DFT results

We ran r2SCAN+rVV10 on the reaction NiCp2 → Ni(C5H5)* + C5H5* (NiCp2 = bis(cyclopentadienyl)nickel) at a full inhibitor layer of (dimethylamino)trimethylsilane (bound by SiMe3(NMe2) → SiC5H14N* + ½ H2; 1.9 per nm²) on bare ruthenium(0001) (1.57 nm² cell) (remark: not checked against measurements; from a constrained structure, not a true saddle; the inhibitors move aside, over an unknown barrier; the top may be a constrained point on the way into the layer) and found that its ETS relative to the separated reactants is 0.23 eV and its change in transition-state energy due to the inhibitor (inhibited − uninhibited, most favorable site on each) is 3.76 eV.
We ran HSE06-D3(BJ)//r2SCAN+rVV10 on the reaction MoCl5 → MoCl4* + Cl* on hydroxylated monoclinic HfO2(-111), with 2.3 terminal OH and 2.3 bridging OH per nm² (1.31 nm² cell) (remark: r2SCAN+rVV10 missed its lab check on barriers; a higher saddle may lie on the way; an unconfirmed saddle; other bonds change too; the saddle covers only part of the step; the saddle may be that of another motion) and found that its ETS relative to the separated reactants is -3.33 eV.
When the reaction [C6H6N]* + Ru(EtCp)(NC4H4) → EtCp* + [C6H6N]Ru(NC4H4) (Ru(EtCp)(NC4H4) = (ethylcyclopentadienyl)(pyrrolyl)ruthenium) at a full inhibitor layer of aniline (bound by aniline → C6H6N* + ½ H2; 4.5 per nm²) on bare (100) face of TiN (1.78 nm² cell) is calculated with rev-vdW-DF2//r2SCAN+rVV10 (remark: not checked against measurements; from a constrained structure, not a true saddle), the ETS relative to the separated reactants is 6.28 eV.
When the reaction [C4H9S]* + Si2Cl6 → Cl* + [C4H9S]Si(SiCl3)Cl2 at a full inhibitor layer of butanethiol (bound by BuSH → C4H9S* + ½ H2; 6.1 per nm²), less one molecule per cell, on bare W(110) (1.48 nm² cell) is calculated with rev-vdW-DF2//r2SCAN+rVV10 (remark: not checked against measurements; from a constrained structure, not a true saddle; the reference layer relaxed to a lower form; the top may be a constrained point on the way into the layer), the ETS relative to the separated reactants is 1.43 eV.